- α-cristobalite SiO2(101) with a surface NH2 density of 4.9 nm⁻², band of the antisymmetric C-H stretch of CH3 bonded to C (5 modes per cell) at the reacting site after the step N-H* + Hf(NEtMe)4 → N-Hf(NEtMe)3* + HNEtMe, supercell cross-section 1.6 nm²: DFT-PBEsol (remark: not checked against measurements; one of several forms of this termination; the product may have lower forms; rough, from few k-points) infrared intensity (per cell, summed over both in-plane directions) 100 km/mol
- (2×1)-reconstructed Si(100) surface with each dimer capped by one OH and one H and all OH on the same side of the row, band of the twist of CH2 bonded to C and N (mixed with the rock of CH3 bonded to C; the lower in wavenumber of 2 such; one mode per cell) at the reacting site after the step O-H* + Hf(NEtMe)4 → O-Hf(NEtMe)3* + HNEtMe, supercell cross-section 1.2 nm²: rev-vdW-DF2 (remark: not checked against measurements; the product may have lower forms) infrared intensity (per cell, field normal to the surface) 0.1 km/mol
- H-terminated Ge(001)-(2×1), band of the bend of H bonded to two Ge (mixed with the bend of GeH bonded to two Ge; the higher in wavenumber of 2 such; one mode per cell) at the reacting site after the step H* + H* → H2(g) (with both atoms from the first of two neighbouring top atoms that aren't dimerised (GeH-H and GeH-H); each site atom also has an outer H), supercell cross-section 2.6 nm²: DFT-PBEsol (remark: not checked against measurements; the product may have lower forms; rough, from few k-points) infrared intensity (per cell, summed over both in-plane directions) 0.2 km/mol
- (0001) surface of AlN with three quarters of the outermost aluminum atoms bonded to OH and the remainder to H2O, band of the torsion of OH2 bonded to Al (mixed with the Al-O stretch of OH bonded to Al; bend of OH bonded to Al; one mode per cell), supercell cross-section 1.0 nm²: DFT-PBEsol (remark: not checked against measurements; the slab has an unscreened polarization field) infrared intensity (per cell, field normal to the surface) 4.9 km/mol
- β-Si3N4(0001) (NH2: 6.0 nm⁻², NH: 6.0 nm⁻²), band of the skeletal bend at C bonded to three C and Hf (mixed with the skeletal bend at CH bonded to two C and Hf; the lower in wavenumber of 2 such; 4 modes per cell) at the reacting site after the step N-H* + Hf(MeCp)2Me(OMe) → N-Hf(MeCp)2(OMe)* + CH4, supercell cross-section 1.5 nm²: r²SCAN+rVV10 (remark: not checked against measurements; the product may have lower forms; less sure, as it couples to atoms that were held) infrared intensity (per cell, field normal to the surface) 3.3 km/mol
- hydroxylated h-La2O3(0001) (10.0 OH nm⁻²), band of the O-H stretch of hydrogen-bonded OH bonded to two La (one mode per cell), supercell cross-section 1.2 nm²: DFT-PBEsol (remark: not checked against measurements; one of several forms of this termination) infrared intensity (per cell, field normal to the surface) 8.2 km/mol
- hydroxylated monoclinic HfO2(-111) with terminal and bridging OH densities of 2.3 and 2.3 nm⁻² respectively, band of the Hf-Cl stretch of Cl bonded to Hf (one mode per cell) at the reacting site before the step (O)2HfCl2* + H2O → (O)2HfCl(OH)* + HCl (earlier: HfCl4 binds at O-H and loses Cl as HCl, then the grafted group loses Cl as HCl to another O-H), supercell cross-section 1.3 nm²: DFT-PBEsol (remark: not checked against measurements) infrared intensity (per cell, field normal to the surface) 4.6 km/mol